dried amorphous SiO2, with strained, exposed Si and 1.4 free OH per nm², reaction Ge2H6 → Ge2H5* + H* (with the H going to the surface's O, opening one of the surface's Si-O bonds), 1.45 nm² cell by optB88-vdW//r2SCAN+rVV10 (remark: r2SCAN+rVV10 missed its lab check on barriers; one patch of a glass that a learned potential made; the slab has a lower form) -> barrier height measured from the adsorbed state 1.39 eV, ETS relative to the separated reactants 0.71 eV
Ge(110), with one H on each top Ge atom, etch step (*Ge)(*GeH)2GeH + HF(g) + HF(g) → (*Ge)(*GeH)2GeF + HF(g) + H2(g) (HF replacing H, with a second HF as the proton's relay), 1.36 nm² cell by r2SCAN+rVV10 (remark: this method missed its lab check on barriers) -> barrier height ΔE‡ above the adsorbed pre-reaction complex 1.23 eV, TS energy relative to isolated reactants 0.70 eV, ΔE‡_rev (adsorbed products → TS) 1.61 eV
clean TiN (100) facet, reaction [C4H9O3P]H* + Hf(NMe2)4 → [C4H9O3P]Hf(NMe2)3* + HNMe2 (Hf(NMe2)4 = tetrakis(dimethylamido)hafnium) at a full inhibitor layer of butylphosphonic acid (bound by BuPO3H2 → PC4H10O3* + ½ H2; 5.6 per nm²), 1.78 nm² cell by r2SCAN+rVV10 (remark: not checked against measurements; from a constrained structure, not a true saddle; its electronic state is in doubt) -> barrier height measured from the adsorbed state 6.51 eV
hydroxylated monoclinic HfO2(-111), with 2.3 terminal OH and 2.3 bridging OH per nm², reaction O-H* + (O)2Hf(NEtMe)2* → (O)3Hf(NEtMe)* + HNEtMe (later ligand exchange; following O-H* + Hf(NEtMe)4 → O-Hf(NEtMe)3* + HNEtMe and then O-H* + O-Hf(NEtMe)3* → (O)2Hf(NEtMe)2* + HNEtMe; the grafted Hf is bonded to three O of the surface), 1.31 nm² cell by RPBE//r2SCAN+rVV10 (remark: r2SCAN+rVV10 missed its lab check on barriers; a lower path may exist) -> activation energy 0.80 eV, ΔE‡_rev (adsorbed products) 0.47 eV, energetic span of the reaction path, desorption included (largest rise from any state to a later one) 1.28 eV
non-crystalline Al2O3 with 7.2 surface OH groups per square nanometer, reaction SiMe(NMe2)3 → SiMe(NMe2)2* + NMe2* (SiMe(NMe2)3 = tris(dimethylamino)(methyl)silane), 1.11 nm² cell by optB88-vdW//r2SCAN+rVV10 (remark: r2SCAN+rVV10 missed its lab check on barriers; a lower path may exist; one patch of a glass that a learned potential made; the slab has a lower form) -> barrier height measured from the adsorbed state 1.77 eV, ETS relative to the separated reactants 0.48 eV
β-Si3N4(0001) bearing 6.0 NH2 groups and 6.0 NH groups per nm², reaction N-H* + Si(nPr)Cl3 → N-Si(nPr)Cl2* + HCl (first ligand exchange), 1.50 nm² cell by RPBE//r2SCAN+rVV10 (remark: r2SCAN+rVV10 missed its lab check on barriers) -> ΔE‡ (from the adsorbed state) 0.72 eV, ETS relative to separated reactants 0.97 eV
amorphous SiCN:H dielectric whose H atomic fraction is 21% (represented by Si46N32C26H28), reaction Si-N + NH3 → Si-NH2 + H-N of one molecule with one Si-N bond, mean over 3 typical bonds by PBE0-D3(BJ) on r2SCAN+rVV10 geometries (remark: barely checked against measurements; the glass is a bond-switching model; this glass's gap and easiest reactions may be those of defects; probably about 0.2 eV too low, to judge by coupled cluster on molecules; many such bonds gave no path; at some sites the attacked bond doesn't fully break; at some sites the search may have missed a lower form; at some sites a higher saddle may lie on the way; at some sites it includes the molecule's move from another atom, where it may react more easily) -> ΔE‡ relative to the molecule's lowest minimum beside the bond 2.04 eV
2×1-reconstructed clean Si(001), reaction GeH2(g) → GeH2* (addition to dangling bonds; the Ge atom bridges the two sites) at the two atoms of one dimer (bare Si and bare Si), 2.36 nm² cell by r2SCAN+rVV10 (remark: this method missed its lab check on barriers; no saddle was found) -> activation barrier relative to the start of the reaction pathway 0.00 eV
(100)-oriented Si0.5Ge0.5 with every surface dimer passivated as Si–OH and Ge–H, on alternate sides of the dimer row, etch step (*Ge)(*GeH)(*Si)Si(OH) + HCl(g) → (*Ge)(*GeH)SiCl(OH) + *SiH (HCl breaking the Si-Si back bond), at the Si that starts bonded to O at 1.66, Si at 2.36, Ge at 2.40 and Ge at 2.47 Å, whose 2.36 Å bond breaks, 1.22 nm² cell by rev-vdW-DF2//r2SCAN+rVV10 (remark: r2SCAN+rVV10 missed its lab check on barriers; a lower path may exist; one random arrangement of the alloy) -> barrier height ΔE‡ above the adsorbed pre-reaction complex 1.31 eV, TS energy relative to isolated reactants 0.84 eV, reverse barrier 1.43 eV
Cu2O(100) with a bridging OH density of 5.6 nm⁻², as a model of the native oxide on Cu, reaction Mo(MeCp)(CO)2(NO) → Mo(MeCp)(CO)(NO)* + CO (Mo(MeCp)(CO)2(NO) = dicarbonyl(methylcyclopentadienyl)(nitrosyl)molybdenum), 1.43 nm² cell by rev-vdW-DF2//r2SCAN+rVV10 (remark: r2SCAN+rVV10 missed its lab check on barriers) -> barrier height measured from the adsorbed state 1.56 eV, ETS relative to the separated reactants 0.84 eV
H-covered pseudomorphic Si0.75Ge0.25(001)-2×1 with the in-plane lattice of Si, film strain −1.0%, reaction H* + H* → H2(g) (recombinative desorption) at neighbouring atoms of two dimers in one row (Si-H and Ge-H), 2.36 nm² cell by HSE06-D3(BJ)//r2SCAN+rVV10 (remark: r2SCAN+rVV10 missed its lab check on barriers; one random arrangement of the alloy) -> activation energy 2.03 eV, ΔE‡_rev (adsorbed products) 0.02 eV, energetic span of the reaction path, desorption included (largest rise from any state to a later one) 2.09 eV
(3 NH2 + 1 NH3) per 4 top Al atoms on AlN(0001), reaction NH2* + EtOH → OEt* + NH3 (EtOH = ethanol), 1.00 nm² cell by HSE06-D3(BJ)//r2SCAN+rVV10 (remark: r2SCAN+rVV10 missed its lab check on barriers; an unconfirmed saddle; the polar slab has an unscreened field) -> barrier height measured from the adsorbed state 2.79 eV, ETS relative to the separated reactants 2.34 eV